DFT results

When Hg3ZnS4 (I-42m) (temperature: 600, bands: hse06, carriers: electrons, doping: 19) is calculated with AMSET without the carriers' screening of phonons (r²SCAN's bands fitted to HSE06's, with spin-orbit coupling), the mobility of electrons at 600 K by AMSET is 143 cm²/(V s), the mobility of electrons at 600 K by AMSET along the second-best axis is 143 cm²/(V s), the share of polar phonons in the pure crystal's scattering of electrons at 600 K is 97 %, the rate at which polar phonons scatter electrons in the pure crystal at 600 K is 98.0 per ps, the mobility with 10¹⁹ electrons per cm³ at 600 K by AMSET is 113 cm²/(V s) and the conductivity with 10¹⁹ electrons per cm³ at 600 K by AMSET is 181 S/cm.
When O1-NiO2 (P-3m1) (temperature: 600, bands: hse06, carriers: electrons, doping: 19) is calculated with AMSET without the carriers' screening of phonons (r²SCAN's bands fitted to HSE06's, with spin-orbit coupling), the mobility of electrons at 600 K by AMSET is 41 cm²/(V s), the mobility of electrons at 600 K by AMSET along the second-best axis is 51 cm²/(V s), the share of polar phonons in the pure crystal's scattering of electrons at 600 K is 83 %, the rate at which polar phonons scatter electrons in the pure crystal at 600 K is 33.1 per ps, the mobility with 10¹⁹ electrons per cm³ at 600 K by AMSET is 22 cm²/(V s) and the conductivity with 10¹⁹ electrons per cm³ at 600 K by AMSET is 35 S/cm.